GGA-PBEsol run on Ba1 O6 Sb2 (P-31m), lattice fixed to that of SrSb₂O₆ finished: average nearest-neighbor distance = 2.058 angstrom, average Ba-site bond length (6 nearest neighbors) = 2.585 angstrom
r²SCAN run on C1 Mo1 Si1 W1 (Pmm2) finished: enthalpy of formation = 0.0 eV/atom